First-principles data

aluminum selenide (P21/c, #14)
functional: r²SCAN+rVV10
energy above hull (E_hull): 18 meV/atom
cohesive energy Ec: 4.10 eV/atom
theoretical density: 3.70 g cm⁻³
experimental value: Al2Se3 (defect wurtzite, P63mc): density 3.91 g/cm³; Al2Se3 (phase not stated): cohesive energy 3.93 eV per atom (heats of formation)